DFT results

## FeNi3AgAl3 [P4mm]
LDA results
cell volume per atom: 11.7 Å³/atom

## Al4PAs3 [R3m], +1.5% biaxial strain in the (0001) plane
PBE0 results
remark: doubtful: the k-mesh, or the interpolation on it, may be too coarse
computed lowest direct bandgap: 3.204 eV

## Ga4B2N3Sb3 [Cm]
r2SCAN results
cell volume per atom: 17.0 Å³/atom

## wurtzite InP [P63mc], +2% uniaxial strain along [0001], other dimensions held
r2SCAN+D4 results
remark: doubtful
static εr: 12.4
lab value: unstrained InP (F-43m): static permittivity 12.5 (300 K)